DFT results

Crystal & Symmetry & Theory & Result \\
\hline
Ba$_{4}$RhPd & C2/c & r2SCAN+rVV10 & exfoliation energy 34.6 meV Å⁻²; exfoliation energy 164 meV per atom; N(E$_{F}$) of the monolayer 0.81 per eV per atom; work function of the layer 2.44 eV; layer thickness between outermost atomic planes 6.74 angstrom \\
GaSe & C2/m & r2SCAN+rVV10 & layer thickness between outermost atomic planes 3.20 angstrom; basal spacing of the crystal 5.22 angstrom; min. interlayer contact length 3.51 angstrom \\